Calculated properties

crystal	space group	system	functional	result
CaNbSbO₆	P3̄1c	-	r²SCAN	rms thermal displacement of Ca atoms parallel to c at 298 K 0.081 angstrom; u_rms of Ca perpendicular to c at 298 K 0.096 angstrom; rms thermal displacement of Nb atoms parallel to c at 298 K 0.107 angstrom; u_rms of Nb perpendicular to c at 298 K 0.068 angstrom; rms thermal displacement of Sb atoms parallel to c at 298 K 0.081 angstrom; u_rms of Sb perpendicular to c at 298 K 0.066 angstrom
PdTi₂S₆	P1̄	evaluated at temperature T = 300 K	r2SCAN+rVV10	percentage ratio of third-order to harmonic forces under classical thermal sampling 17; percentage contribution of four-phonon processes to the scattering of heat-carrying phonons 7; percent of lattice heat conduction due to interband phonon tunneling 2